DFT results

[rVV10] AtBr3 (space group Cmc21), on the lattice of AtCl3 (remark: without LO-TO splitting): highest Γ-point phonon frequency = 202 1/cm
[GGA-PBEsol] Al4AsBi2Sb (space group #10), 2 GPa: lattice parameter a = 6.737 Å, lattice parameter b = 3.858 Å, c-axis length = 7.218 Å, density = 6.715 g/cm³, average nearest-neighbour interatomic distance = 2.731 Å, shortest Al–neighbor distance in the first coordination shell = 2.638 Å
[DFT-LDA] CdSe3TeZn3 (space group #8), uniaxially strained by +1.5% along [001]: cell volume per atom = 24.7 Å³/atom
[WC] Hf3ZrC2S2 (space group P3m1): density of states N(E) averaged over approximately EF ± 0.2 eV = 0.194 states/eV per atom
[GGA-PBEsol] LN-type zinc tin trioxide, under biaxial strain of +1% in the (11-20) plane (remark: doubtful): mean high-frequency relative permittivity = 5.014, orientationally averaged refractive index in the long-wavelength limit = 2.239
[r2SCAN0] Sr6SnGeNF (space group F-43m): calculated lowest direct bandgap = 1.145 eV
[r2SCAN+rVV10] Ti5Ir3 (space group P4/mmm): cell volume per atom = 15.0 Å³/atom
[DD-RSH-CAM] magnesium carbodiimide (space group #62), 3 GPa: calculated band-gap energy = 7.20 eV